{"formula": "an isolated pair of neutral Cl and I atoms", "case": "lowest electronic state found, relative to the separate atoms", "xc": "scalar-relativistic r2SCAN", "remark": "not checked against measurements", "interaction energy ΔE_int at 0.25 Å [eV]": 9367.7, "interaction energy ΔE_int at 0.3 Å [eV]": 6236.8, "interaction energy ΔE_int at 0.35 Å [eV]": 4213.9, "interaction energy ΔE_int at 0.4 Å [eV]": 2958.8, "interaction energy ΔE_int at 0.45 Å [eV]": 2152.9, "interaction energy ΔE_int at 0.5 Å [eV]": 1617.0}
{"formula": "clean (01-12) facet of α-Fe2O3", "case": "reaction Fe(acac)3* + 3 H* (on O) → Fe vacancy holding 3 H + Fe(acac)3(g) at a top Fe atom (originally bonded to 5 O), 1.35 nm² surface cell", "xc": "r2SCAN+rVV10", "remark": "not checked against measurements; a state may be metastable; another spin state is close in energy; crowded by its periodic images", "desorption energy of the etching product [eV]": 3.36}
{"formula": "asymmetric 90.0° tilt grain boundary about [110], (-1 1 0)/(0 0 -1) in bcc Mo", "xc": "r²SCAN", "remark": "not checked against measurements", "excess energy of the grain boundary per unit area [J m⁻²]": 1.8}
{"formula": "hexagonal SrPd5", "sg": "P6/mmm, no. 191", "xc": "HSE06", "remark": "not checked against measurements; this method has a lower state, which isn't used", "Fermi surface area (both spin channels included) [Å⁻²]": 27.0, "average Fermi velocity [×10⁵ m/s]": 5.74, "N(E_F) [states/(eV atom)]": 0.673}